Calculated properties

Within HISS, a (11-20) thin film of Ni2CuIn2 (roughly 8 angstroms thick, using the ordered phase's crystallographic axes, outermost indium atoms replaced by silver) is found to have a calculated band gap of 0.00 eV.
Rb2ReI6 [Fm-3m] was studied in r2SCAN+SOC (remark: not the ground state), where its hole mass (harmonic mean over directions) equals 0.970 m_e, its largest spin moment on one atom equals 2.438 μB and its largest orbital moment on one atom, in size equals 0.094 μB.